Crystal	Case	Functional	Remark	Result
self-trapped-hole peroxide state (q = +2) in low-density amorphous InGaZnO₄ (ρ = 4.75 g/cm³)	on atoms at most a few Å from an O site at the VB maximum, starting bond distances to Zn/Zn/In = 1.92/1.94/2.12 Å, EC − EF = 0, ref. perfect film	r2SCAN	a learned potential made the glass; not checked against measurements, and a related check on crystals missed; one site in one model; includes a lasting rearrangement of the glass; the holes would rather be in the valence band	formation energy (charge +2) 3.24 eV
reaction Rh(MeCp)* + H* → Rh* + MeCpH* on Rh(111)	MeCpH: 1-methylcyclopentadiene	r2SCAN+rVV10//rev-vdW-DF2	this method puts whole depositions too far uphill; the slab's lower magnetic state isn't used	reaction energy (each species adsorbed separately) 0.77 eV